Task: estimate the PBEsol (partly with r2SCAN force constants) + T-matrix and Boltzmann transport result for a tungsten interstitial in zinc-blende GaAs (neutral, 1e20 defects/cm³) (remark: the same calculation in r2SCAN missed its lab check; from a small supercell, whose images affect the defect strongly; the force constants are rough).
Answer: relative lowering of the 300 K lattice thermal conductivity 58 % and added lattice thermal resistivity Δ(1/κL) at 300 K 39 m K/kW

Task: estimate the r2SCAN + T-matrix and Boltzmann transport result for a lithium interstitial in cubic diamond (C) (charge +1, no free-carrier scattering, 1e20 defects/cm³) (remark: this method missed its lab check on dopants that give free carriers).
Answer: relative lowering of the 300 K lattice thermal conductivity 45 % and added lattice thermal resistivity Δ(1/κL) at 300 K 0.34 m K/kW

Task: estimate the HSE06 (partly with r2SCAN force constants) + T-matrix and Boltzmann transport result for sodium at the magnesium position in rock-salt MgO (charge -1, no free-carrier scattering, 1e20 defects/cm³) (remark: the same calculation in r2SCAN missed its lab check on dopants that give free carriers; the defect's scattering is probably a little low).
Answer: relative lowering of the 300 K lattice thermal conductivity 6.9 % and added lattice thermal resistivity Δ(1/κL) at 300 K 1.3 m K/kW

Task: estimate the PBEsol (partly with r2SCAN force constants) + T-matrix and Boltzmann transport result for Ru on Si's site in 4H-SiC (P63mc) (4H polytype, hexagonal (h) Si site, neutral, 1e20 defects/cm³, averaged over directions) (remark: the same calculation in r2SCAN missed its lab check; from a small supercell, whose images affect the defect strongly).
Answer: relative lowering of the 300 K lattice thermal conductivity 62 % and added lattice thermal resistivity Δ(1/κL) at 300 K 3.8 m K/kW

Q: What does HSE06 (partly with r2SCAN force constants) + T-matrix and Boltzmann transport give for carbon at the gallium position in zinc-blende GaP (#216) (charge +1, no free-carrier scattering, 1e20 defects/cm³) (remark: the same calculation in r2SCAN missed its lab check on dopants that give free carriers; the defect's scattering is probably a little low)?
A: The relative lowering of the 300 K lattice thermal conductivity is 47 % and the added lattice thermal resistivity Δ(1/κL) at 300 K is 7.7 m K/kW.

Q: What does PBEsol (partly with r2SCAN force constants) + T-matrix and Boltzmann transport give for antimony at the silicon position in β-Si3N4 (charge -1, Sb relaxed off the site, like an interstitial beside a vacancy, no free-carrier scattering, 1e20 defects/cm³, averaged over directions) (remark: the same calculation in r2SCAN missed its lab check on dopants that give free carriers; the defect's scattering is probably a little low; this method makes the pure crystal's conductivity far too high; a defect's relative effect may be much too large)?
A: The relative lowering of the 300 K lattice thermal conductivity is 67 %.

Task: estimate the r2SCAN + T-matrix and Boltzmann transport result for a silicon interstitial in 2H-AlN (charge +2, no free-carrier scattering, 1e20 defects/cm³, averaged over directions) (remark: this method missed its lab check on dopants that give free carriers; the defect's scattering is probably a little low; rough, as a distortion around the defect is nearly unstable).
Answer: relative lowering of the 300 K lattice thermal conductivity 66 % and added lattice thermal resistivity Δ(1/κL) at 300 K 5.6 m K/kW

Task: estimate the HSE06 (partly with r2SCAN force constants) + T-matrix and Boltzmann transport result for arsenic at the aluminum position in zinc-blende AlP (#216) (charge +2, no free-carrier scattering, 1e20 defects/cm³) (remark: the same calculation in r2SCAN missed its lab check on dopants that give free carriers; the defect's scattering is probably a little low).
Answer: relative lowering of the 300 K lattice thermal conductivity 43 % and added lattice thermal resistivity Δ(1/κL) at 300 K 7.1 m K/kW

Q: What does r2SCAN + T-matrix and Boltzmann transport give for lead on a lattice site in diamond-cubic Ge (neutral, 1e20 defects/cm³) (remark: this method missed its lab check)?
A: The relative lowering of the 300 K lattice thermal conductivity is 41 % and the added lattice thermal resistivity Δ(1/κL) at 300 K is 11 m K/kW.

Task: estimate the HSE06 (partly with r2SCAN force constants) + T-matrix and Boltzmann transport result for nitrogen at the oxygen position in ZnInGaO4 (#160) (ordered model, (3 Ga + 1 Zn)-coordinated O site, charge -1, no free-carrier scattering, 1e20 defects/cm³, averaged over directions) (remark: the same calculation in r2SCAN missed its lab check on dopants that give free carriers; the defect's scattering is probably a little low; the real, disordered material conducts heat much less well; probably a little high, from the phonon mesh).
Answer: relative lowering of the 300 K lattice thermal conductivity 4.0 % and added lattice thermal resistivity Δ(1/κL) at 300 K 1.6 m K/kW

Task: estimate the HSE06 (partly with r2SCAN force constants) + T-matrix and Boltzmann transport result for a magnesium interstitial in wurtzite GaN (charge +2, no free-carrier scattering, 1e20 defects/cm³, averaged over directions) (remark: the same calculation in r2SCAN missed its lab check on dopants that give free carriers; the defect's scattering is probably a little low).
Answer: relative lowering of the 300 K lattice thermal conductivity 48 % and added lattice thermal resistivity Δ(1/κL) at 300 K 3.8 m K/kW

Q: What does r2SCAN + T-matrix and Boltzmann transport give for germanium at the arsenic position in zinc-blende InAs (charge -1, no free-carrier scattering, 1e20 defects/cm³) (remark: this method missed its lab check on dopants that give free carriers; the defect's scattering is probably a little low; the change in the bonds probably reaches beyond the atoms calculated; the host's gap nearly or wholly closes in this functional)?
A: The relative lowering of the 300 K lattice thermal conductivity is 11 % and the added lattice thermal resistivity Δ(1/κL) at 300 K is 5.0 m K/kW.

Q: What does PBEsol (partly with r2SCAN force constants) + T-matrix and Boltzmann transport give for tin at the aluminum position in alpha-Al2O3 (charge +1, no free-carrier scattering, 1e20 defects/cm³, averaged over directions) (remark: the same calculation in r2SCAN missed its lab check on dopants that give free carriers; the defect's scattering is probably a little low)?
A: The relative lowering of the 300 K lattice thermal conductivity is 25 % and the added lattice thermal resistivity Δ(1/κL) at 300 K is 9.2 m K/kW.

Task: estimate the PBEsol (partly with r2SCAN force constants) + T-matrix and Boltzmann transport result for interstitial F in wurtzite ZnO (P63mc) (charge -1, no free-carrier scattering, 1e20 defects/cm³, averaged over directions) (remark: the same calculation in r2SCAN missed its lab check on dopants that give free carriers; the defect's scattering is probably a little low).
Answer: relative lowering of the 300 K lattice thermal conductivity 22 % and added lattice thermal resistivity Δ(1/κL) at 300 K 6.1 m K/kW

Q: What does PBEsol (partly with r2SCAN force constants) + T-matrix and Boltzmann transport give for Hf on B's site in BN (F-43m) (charge +1, no free-carrier scattering, 1e20 defects/cm³) (remark: the same calculation in r2SCAN missed its lab check on dopants that give free carriers; the defect's scattering is probably a little low; from a small supercell, whose images affect the defect strongly)?
A: The relative lowering of the 300 K lattice thermal conductivity is 70 % and the added lattice thermal resistivity Δ(1/κL) at 300 K is 2.7 m K/kW.

Q: What does HSE06 (partly with r2SCAN force constants) + T-matrix and Boltzmann transport give for Cu on Ga's site in beta-Ga2O3 (C2/m) (octahedral Ga site, neutral, 2 unpaired electrons, 1e20 defects/cm³, averaged over directions) (remark: the same calculation in r2SCAN missed its lab check; leaves out scattering by the defect's spin or reorientation; probably a little high, from the phonon mesh)?
A: The relative lowering of the 300 K lattice thermal conductivity is 2.1 % and the added lattice thermal resistivity Δ(1/κL) at 300 K is 1.4 m K/kW.